DFT results

Calculations on Hf2N3V (No. 139) with PBEsol yield a spin polarisation near the Fermi level of 27.12 % and a largest spin moment on one atom of 0.723 μB.